r2SCAN meta-GGA gives the La_Zr-Hᵢ complex in hafnium zirconate (Pc) (polar orthorhombic phase, Hf and Zr in alternate (001) planes, charge -2, C1 symmetry, local vibrational mode: the 2nd highest of 3) a change in harmonic wavenumber upon deuteration at the defect's H site of -317.9 cm⁻¹ and a H/D wavenumber ratio in the harmonic approximation on deuteration of the defect of 1.368.
r2SCAN meta-GGA predicts that an O vacancy with added F near the interface of monoclinic HfO2(001) on amorphous SiO2 (0.5 Å into the monoclinic HfO2 from interface 2) (remark: one site in one model; includes a wider rearrangement of the stack; the same calculation in HSE06 missed its lab check) has a defect level (+1/-1) measured from the valence band edge of monoclinic HfO₂ of 3.12 eV and a defect level (-1/-2) measured from the valence band edge of monoclinic HfO₂ of 4.51 eV.
r2SCAN meta-GGA gives Ge on Zr's site next to Ge on Zr's site in monoclinic ZrO2 (P21/c) (in its lowest form at each charge) (remark: its two charges lie on unlike sites or axes; not checked against measurements) a (+/0) thermodynamic transition level above the valence band edge of 0.19 eV, a ∂(ε(+1/0) − E_VBM)/∂P of 15 meV/GPa and a d[EC − ε(+1/0)]/dP of -14 meV/GPa.
HISS gives the Os_Ti defect in rutile (titanium(IV) oxide) (net spin 1 μB at charge +3 and 2 μB at charge +2) (remark: depends on the cell's size; such values missed their lab check) an E(q = +3, Req of q = +2) − E(q = +3, Req of q = +3) of 0.88 eV, a Huang–Rhys factor in charge state +3, starting from the geometry of charge state +2 of 17, an effective phonon energy at charge +3, +3/+2 configuration coordinate of 45 meV, an E(q = +2, Req of q = +3) − E(q = +2, Req of q = +2) of 0.85 eV, a Huang–Rhys factor in charge state +2, starting from the geometry of charge state +3 of 16 and an effective phonon energy at charge +2, +3/+2 configuration coordinate of 45 meV.
r2SCAN+rVV10 predicts that a surface Si atom (bonded to 3 Ge, and to N of the adsorbate; 0.4 Å below the adsorbate-free surface's top heavy atom) beside reacted HfCp(NMe2)3 (split into C9H17HfN2 (on Ge) and C2H6N (on Si)) on buckled-dimer Si₀.₅Ge₀.₅(100)p(2×2) surface without adsorbates (coverage 0.82 per nm²) (remark: one random arrangement of the alloy; other products may be lower) has a length of the shortest silicon–germanium bond of 2.40 Å, a max. Si-Ge bond distance of 2.52 Å and a Si–N bond length to the adsorbate of 1.73 Å.
DD-RSH-CAM predicts that the Fe_Pb defect in lead zirconate titanate 50/50 (R3m) (on the 3a site with 9 O neighbours at a mean 2.77 Å) has a nearest-neighbour Fe–O distance, charge state -1 of 2.00 Å, a Fe off-site displacement, q = -1 of 1.19 Å, a nearest-neighbour Fe–O distance, charge state -2 of 2.01 Å and a Fe off-site displacement, q = -2 of 1.20 Å.
r2SCAN on r2SCAN+rVV10 geometries gives intact adsorbed HF on fluorinated (1̄11) face of monoclinic-phase HfO₂ carrying 18.3 fluorine atoms per square nanometer (coverage 0.76 per nm²) (remark: the surface is metastable, as it has a lower form; a bond of the surface opens) an E_vac(with adsorbate) − E_vac(without adsorbate) of 0.09 eV.
optB86b-vdW on r2SCAN geometries gives dissolved Bi in TiSi (Pnma) (rich limits set by the pure elements or spontaneous vacancies, ignoring other compounds) (remark: the same calculation in r2SCAN missed its lab check; this route is in doubt) an equilibrium activation energy Q for diffusion via Si vacancies in the Ti-rich limit, measured from its lowest-energy site of 3.66 eV and an equilibrium activation energy Q for diffusion via Si vacancies in the Si-rich limit, measured from its lowest-energy site of 5.20 eV.
r2SCAN+rVV10 predicts that the band of the C-O stretch of CO bonded to Ru (the higher in wavenumber of 2 such; one mode per cell) at the reacting site after the step Ru(chd)(CO)3 → Ru(chd)(CO)2* + CO (chd = 1,3-cyclohexadiene) on SiO₂(101) (α-cristobalite, 4.9 single silanols/nm²) (1.6 nm² cell) (remark: the product may have lower forms) has a mean length of the bonds involved in the stretch of 1.163 Å and a Cartesian IFC between the bonded atoms in the bond direction of 90.8 eV/Å².
transition-state theory on r2SCAN+rVV10 with RPBE's prefactor predicts that a lone Au adatom on stepped Co(0001) at the B step (triangular microfacet) (remark: this method missed its lab check on barriers) has a single-path rate of adatom descent at the step via the hopping mechanism at 25 °C of 2e+07 s⁻¹, a single-path rate of adatom descent at the step via the hopping mechanism at 100 °C of 1.7e+08 s⁻¹, a single-path rate of adatom descent at the step via the hopping mechanism at 250 °C of 2e+09 s⁻¹ and a single-path rate of adatom descent at the step via the hopping mechanism at 400 °C of 7.6e+09 s⁻¹.
RPBE predicts that diffusive transport of zinc along the Σ3[11̄0](112) symmetric tilt GB in molybdenum (bcc) (remark: the same calculation in r2SCAN missed its lab check) has an energy difference between substitutional Zn and the most stable state of Zn there of 0.00 eV and a relative stability of the Zn_Mo–V_Mo pair (energy above the most stable Zn state there) of 2.30 eV.
r2SCAN meta-GGA gives the O_N-Sc_Al complex in wurtzite aluminium nitride (P6₃mc) (charge +1) a q_Bader(N) averaged over 2 atoms 3.8 Å from the defect center of -2.39 e.
B2GP-PLYP-D3(BJ)//ωB97X-D3(BJ) predicts that the gas-phase dissociative electron attachment e⁻ + BMe2(dmae) → BMe2 + dmae⁻ (dmae: 2-dimethylaminoethoxo) (remark: not checked against measurements) has a thermodynamic threshold energy at 0 K of 4.13 eV.
r2SCAN meta-GGA predicts that Cl on Se's site next to Re on W's site in 2H-WSe2 (P63/mmc) (2H polytype, at the measured lattice, charge 0, atom: Cl with 2 W at 2.50 Å, 2 Se at 3.05 Å and 1 Re at 3.15 Å, part of the defect) has a ground-state Bader charge of Cl of -0.58 e.
r2SCAN on r2SCAN+rVV10 geometries predicts that the reaction Si-OH + HBr → Si-Br + H2O of one molecule with one Si-OH bond in amorphous SiO₂ with one OH group per six Si atoms (Si₃₆O₇₅H₆ model) (at one 1.62 Å bond picked for a low product, with the attacked Si bonded to 4 O, and the leaving O to 1 H and 1 Si at an angle of 118° to the bond) (remark: barely checked against measurements; the glass is a bond-switching model; probably about 0.2 eV too low, to judge by coupled cluster on molecules) has an E(TS) − E(free molecule) − E(empty glass) of 1.06 eV and a ΔE‡ relative to the molecule's lowest minimum beside the bond of 1.33 eV.
optB88-vdW//rev-vdW-DF2 gives the reaction tmm* → CH2C(CH)CH2* + H* on Al/Cu-terminated η2-CuAl(001) (axes b < c < a) (tmm: trimethylenemethane) (remark: the same calculation in rev-vdW-DF2 missed its lab check) an activation energy from the adsorbed reactant of 1.94 eV.
r2SCAN meta-GGA predicts that the Fe_B defect in c-boron nitride (net spin 0 μB at charge +1 and 1 μB at charge 0, in a metastable form at charge 0) (remark: such values missed their lab check) has an E(q = +1, Req of q = 0) − E(q = +1, Req of q = +1) of 0.52 eV, a Huang–Rhys factor in charge state +1, starting from the geometry of charge state 0 of 6.4, an effective phonon energy at charge +1, +1/0 configuration coordinate of 67 meV, an E(q = 0, Req of q = +1) − E(q = 0, Req of q = 0) of 0.53 eV, a Huang–Rhys factor in charge state 0, starting from the geometry of charge state +1 of 6.4 and an effective phonon energy at charge 0, +1/0 configuration coordinate of 70 meV.
DFT-LDA predicts that Al-doped m-ZrO₂ (P21/c, 6.25% cation substitution, charge-compensating vacancies at 1.56% of O sites, dopants sequentially filling neighboring cation planes normal to the polar-phase b axis) (stress-free, Zr30Al2O63 cell) (remark: not checked against measurements) has a total energy difference with respect to the polar Pca2_1 polymorph of -36.3 meV per formula unit.
r2SCAN with half a core hole gives an O atom (neighbours Ga at 1.87 Å (which has 4 O), Ga at 1.91 Å (6 O), In at 2.02 Å (4 O)) in amorphous indium gallium zinc oxide with an atomic ratio of In:Ga:Zn = 1:4:1 (defect-free, quenched sample 6, 1 eV broadening, energy scale calibrated to ZnO's measured peak) (remark: such values missed their lab check; a learned potential made the glass) an O K-edge XANES onset energy at σ = 0.25 Mb of 531.68 eV, a spectral centroid Ec of the oxygen K-edge absorption in the range 528 to 548 eV of 539.49 eV, a 1st peak energy in O K-XANES (of 4 peaks) of 535.4 eV, an energy of the 2nd of 4 peaks in the O K-edge XANES of 537.9 eV, an energy of the 3rd of 4 peaks in the O K-edge XAS spectrum of 541.4 eV and a position of the 4th of 4 absorption peaks at the O K edge of 543.3 eV.
optB88-vdW//rev-vdW-DF2 predicts that an adsorbed I atom on the Si-terminated CoSi₂(111) surface precovered with 5.4 Co atoms/nm² (1.12 nm² cell) (remark: the same calculation in rev-vdW-DF2 missed its lab check on clean surfaces) has an adsorption energy ΔE_ads (exothermic negative) of -3.11 eV and an adsorption energy penalty vs. the clean surface (positive = weaker binding) of -0.65 eV.
r2SCAN meta-GGA predicts that an In atom (bonded to 6 O; 3.61 Å from the defect) at an O vacancy holding two H (charge 0; as two H on metals; the missing O was bonded to 1 In and 2 Zn; nearest metals Zn at 2.0 Å, In at 2.1 Å, Zn at 2.3 Å, In at 3.4 Å and In at 3.4 Å) in a-InZnO (In:Zn = 2:1) (remark: such values missed their lab check, which had only other elements; a learned potential made the glass; the sign means little, as η is near 1) has a ¹¹⁵In quadrupolar coupling constant C_Q of 165 MHz and a quadrupolar asymmetry parameter ηQ of 0.92.
transition-state theory on HSE06//r2SCAN+rVV10 gives Mg/GaN(101̄0) (single adatom, bare surface) (remark: the same calculation in r2SCAN+rVV10 missed its lab check on barriers; the adatom is metastable, as it's lower once it enters or rearranges the surface; the prefactor is assumed, and may be tenfold off) a jump rate per path in the next-easiest direction after the easiest at 25 °C of 2e-06 s⁻¹, a jump rate per path in the next-easiest direction after the easiest at 100 °C of 0.013 s⁻¹, a jump rate per path in the next-easiest direction after the easiest at 250 °C of 320 s⁻¹ and a jump rate per path in the next-easiest direction after the easiest at 400 °C of 90000 s⁻¹.
B3LYP-D4/C-PCM gives the second intermediate in the aqueous cleavage of the Si-H bond of SiF3-H by OH⁻ with N(CH3)4⁺ (3 further explicit waters, etchant at 1 mol/L, its parts already together, associative path; at this point: adduct) a Si–H(leaving group) distance of 1.501 Å.
ωB97M-V/C-PCM//B3LYP-D4 gives the aqueous cleavage of the Si-O bond of Si(CH3)2-O in the ring Si(CH3)2O(SiH2O) (a cluster model of a low-k organosilicate) by H3PO4 (3 further explicit waters, etchant at 1 mol/L, associative path) (remark: this method missed its lab check) a reactant-complex free energy at 25 °C, referenced to the free reactants of 29.4 kJ mol⁻¹, a ΔG‡(TS1) vs. separated reactants (Si–O formation, 25 °C) of 29.8 kJ mol⁻¹, a free energy of intermediate 1 (adduct) at 25 °C with respect to the separated reactants of 28.1 kJ mol⁻¹, a Gibbs free energy of the second intermediate (adduct) relative to the separated reactants at 25 °C of 51.3 kJ mol⁻¹, a ΔG(TS3, Si–O cleavage) vs. separated reactants at 25 °C of 56.2 kJ mol⁻¹ and a Gibbs free energy of the product complex relative to the separated reactants at 25 °C of -93.3 kJ mol⁻¹.